Computed values

LiNbOsPb (space group F-43m) was studied in mBEEF, where its mh* (harmonic average over directions) equals 0.466 m₀.
Within GAM, sodium silver niobium oxide (Na2AgNbO4) (space group I-42m, no. 121) is found to have a mh* (harmonic average over directions) of 2.321 m₀, a modulus of rigidity (Hill average) of 18.09 GPa, a VRH Young's modulus of 48.18 GPa, an elastic tensor component C11 of 66.29 GPa and an elastic tensor component C12 of 43.45 GPa.
Within AM05, AlGa3BP5 (space group R3m, no. 160) is found to have a mh* (harmonic average over directions) of 0.254 m₀.
Within r²SCAN+D3(BJ), TiSn2S5Se (space group P3m1) is found to have a mh* (harmonic average over directions) of 0.192 m₀.
Within r2SCAN, Al3As2Sb (space group P3m1, no. 156) is found to have a mh* (harmonic average over directions) of 0.256 m₀.
ScNbO4 (scandium orthoniobate) (space group C2/m, no. 12) was studied in PBEsol (remark: doubtful), where its mh* (harmonic average over directions) equals 5.761 m₀.
InCd2PN4 (space group Pmn2_1, no. 31) was studied in EV93, where its mh* (harmonic average over directions) equals 1.130 m₀.
CuAsS2 (space group Pnma, no. 62) was studied in PBEsol, where its mh* (harmonic average over directions) equals 0.480 m₀, its modulus of rigidity (Hill average) equals 31.33 GPa, its VRH Young's modulus equals 78.49 GPa, its VRH Poisson's ratio equals 0.253 and its longitudinal sound velocity vl (polycrystalline) equals 4.541 km s⁻¹.
HfPb2OS3 (space group Immm, no. 71) was studied in MS1, where its mh* (harmonic average over directions) equals 0.287 m₀.
yttrium indium gallium nitride (Y4InGaN6) (space group P2/m, no. 10) was studied in PBEsol, where its mh* (harmonic average over directions) equals 0.600 m₀, its modulus of rigidity (Hill average) equals 76.67 GPa, its VRH Young's modulus equals 200.6 GPa, its VRH Poisson's ratio equals 0.308 and its longitudinal sound velocity vl (polycrystalline) equals 6.495 km s⁻¹.
Al2CO (aluminium monoxycarbide) (space group I-42d, no. 122) was studied in PBEsol, where its mh* (harmonic average over directions) equals 1.274 m₀, its modulus of rigidity (Hill average) equals 77.97 GPa, its VRH Young's modulus equals 201.2 GPa, its relative energy vs. the R-3m polymorph equals 42.90 meV atom⁻¹ and its VRH Poisson's ratio equals 0.290.
Within r2SCAN, Cd2GeSiAsP3 (space group P1) is found to have a mh* (harmonic average over directions) of 0.228 m₀, a maximum zone-centre phonon frequency ω_max of the modelled cell of 458.9 cm^-1 and a mixing energy relative to Cd2GeSiP4 and Cd2GeSiAs4 in the I-4 structure of 3.101 meV atom⁻¹.
Within r2SCAN, rubidium potassium sulfide (RbKS5) (space group Cm, no. 8) (remark: doubtful) is found to have a mh* (harmonic average over directions) of 2.685 m₀.
Within BEEF-vdW, cesium magnesium rhodium chloride (CsMgRhCl6) (space group P312, no. 149) (remark: doubtful) is found to have a mh* (harmonic average over directions) of 5.765 m₀.
rubidium potassium iodide (RbK2I3) (space group P-3m1, no. 164) was studied in PBEsol, where its mh* (harmonic average over directions) equals 1.009 m₀, its modulus of rigidity (Hill average) equals 5.82 GPa, its VRH Young's modulus equals 14.98 GPa, its elastic tensor component C11 equals 19.15 GPa and its elastic tensor component C12 equals 6.46 GPa.
Within PBEsol, MgZn5S3Se3 (space group P3m1) is found to have a mh* (harmonic average over directions) of 0.349 m₀, a modulus of rigidity (Hill average) of 27.95 GPa, a VRH Young's modulus of 73.68 GPa, an elastic tensor component C11 of 112.9 GPa and an elastic tensor component C12 of 48.34 GPa.